ordered Na0.5Li0.5YO2 in C2
functional: r2SCAN
hydrostatic piezoelectric strain constant: 5.9 pC/N
minimum principal strain per unit electric field along the polar axis: -1.3 pC/N
largest shear piezoelectric strain constant: 45.2 pC/N
highest piezoelectric coupling k² for thickness-shear vibration: 27.5 %

I2MgO6 in P2_1
functional: r2SCAN
hydrostatic piezoelectric strain constant: 37.5 pC/N
largest shear piezoelectric strain constant: 38.7 pC/N
highest piezoelectric coupling k² for thickness-shear vibration: 29.3 %

Rb3TbF6 in R3
functional: r2SCAN
hydrostatic piezoelectric strain constant: 20.9 pC/N
minimum principal strain per unit electric field along the polar axis: -11.6 pC/N
largest shear piezoelectric strain constant: 42.0 pC/N
highest piezoelectric coupling k² for thickness-shear vibration: 14.3 %

Li2W4O13 in C2
functional: r2SCAN
hydrostatic piezoelectric strain constant: 11.1 pC/N
minimum principal strain per unit electric field along the polar axis: -18.4 pC/N
largest shear piezoelectric strain constant: 37.9 pC/N
highest piezoelectric coupling k² for thickness-shear vibration: 9.9 %

Br4CdLi2 in I-42m
functional: r2SCAN+rVV10
hydrostatic piezoelectric strain constant: 0.0 pC/N
largest shear piezoelectric strain constant: 29.5 pC/N
highest piezoelectric coupling k² for thickness-shear vibration: 10.3 %

Nd3CuSnS7 in P63
functional: r2SCAN
hydrostatic piezoelectric strain constant: 24.9 pC/N
minimum principal strain per unit electric field along the polar axis: -31.6 pC/N
largest shear piezoelectric strain constant: 93.0 pC/N
highest piezoelectric coupling k² for thickness-shear vibration: 26.4 %

CaNbO3(OH) in P21
functional: r2SCAN
hydrostatic piezoelectric strain constant: 9.9 pC/N
minimum principal strain per unit electric field along the polar axis: -6.0 pC/N
largest shear piezoelectric strain constant: 134.6 pC/N
highest piezoelectric coupling k² for thickness-shear vibration: 68.5 %

HoNaO6Ti2 in Pmc2_1
functional: r2SCAN
hydrostatic piezoelectric strain constant: 17.2 pC/N
minimum principal strain per unit electric field along the polar axis: -3.1 pC/N
largest shear piezoelectric strain constant: 54.1 pC/N
highest piezoelectric coupling k² for thickness-shear vibration: 31.7 %

BiO7Sm3 in Amm2
functional: r2SCAN
hydrostatic piezoelectric strain constant: 42.3 pC/N
minimum principal strain per unit electric field along the polar axis: -27.3 pC/N
largest shear piezoelectric strain constant: 75.1 pC/N
highest piezoelectric coupling k² for thickness-shear vibration: 36.9 %

LiNbO3-type O3TiZn in R3c
functional: r2SCAN
hydrostatic piezoelectric strain constant: 8.8 pC/N
minimum principal strain per unit electric field along the polar axis: -1.1 pC/N
largest shear piezoelectric strain constant: 38.5 pC/N
highest piezoelectric coupling k² for thickness-shear vibration: 18.8 %

ErP2Se6Tl in P2_1
functional: r2SCAN+rVV10
hydrostatic piezoelectric strain constant: 2.8 pC/N
minimum principal strain per unit electric field along the polar axis: -3.6 pC/N
largest shear piezoelectric strain constant: 7.7 pC/N
highest piezoelectric coupling k² for thickness-shear vibration: 0.5 %

ε-O5PV in Cc
functional: r2SCAN
hydrostatic piezoelectric strain constant: 15.3 pC/N
largest shear piezoelectric strain constant: 17.8 pC/N
highest piezoelectric coupling k² for thickness-shear vibration: 13.7 %